First-principles data

compound	case	theory	remark	result
amorphous ternary oxide containing gallium and zinc in a mole ratio of 1 to 5	Zn atom (neighbours O at 1.87, 1.91, 2.07, 2.15 and 2.46 Å; nearest metal Ga at 2.72 Å; 2.26 Å from the defect) at interstitial H (charge +1; as a hydroxyl; nearest metals Zn at 2.3 Å, Zn at 2.3 Å, Zn at 2.5 Å, Zn at 2.6 Å and Zn at 2.6 Å)	DFT-r2SCAN	such values missed their lab check; a learned potential made the glass	⁶⁷Zn quadrupole coupling C_Q (eQV_zz/h) -29.8 MHz; ηQ 0.58
amorphous ternary oxide containing indium and zinc in a mole ratio of 1 to 5	Zn atom (bonded to 4 O; 2.17 Å from the defect) at an O vacancy holding one H (charge +1; as H on metal; the missing O was bonded to 4 Zn; nearest metals Zn at 1.9 Å, Zn at 2.0 Å, Zn at 2.2 Å, Zn at 2.3 Å and Zn at 2.7 Å)	LAK on r²SCAN geometries	such values missed their lab check; a learned potential made the glass; the sign means little, as η is near 1	⁶⁷Zn quadrupole coupling C_Q (eQV_zz/h) 14.9 MHz